DFT results

Hf3Si3N8 (space group R3)
functional: PBEsol
lattice parameter a: 9.133 angstrom
c-axis lattice parameter: 6.668 angstrom

InSb$_3$Se$_3$S$_3$, freestanding sheet
functional: PBEsol
lattice parameter a: 3.905 angstrom
lattice parameter b: 6.830 angstrom
mean nearest-neighbor separation: 2.690 angstrom
height difference Δz between the highest and lowest atoms: 6.514 angstrom
average nearest-neighbor distance around S (CN = 3): 2.714 angstrom

trigonal In$_2$GaPAs$_2$ (space group No. 156), Cd-on-In substitution (next to 4 As), 1 of 8 replaced
functional: PBEsol
lattice parameter a: 4.127 angstrom
c-axis lattice parameter: 10.29 angstrom
average nearest-neighbor distance at the 4-coordinate dopant site: 2.573 angstrom
relative change in volume per atom: -0.730 %

monoclinic Ga$_3$Al$_5$N$_8$ (space group No. 8), Ge-on-Ga substitution (site 1 of 3), 1 of 6 replaced
functional: LDA
lattice parameter a: 20.95 angstrom
lattice parameter b: 3.126 angstrom
c-axis lattice parameter: 5.412 angstrom
average nearest-neighbor distance at the 4-coordinate dopant site: 1.951 angstrom
relative change in volume per atom: 1.114 %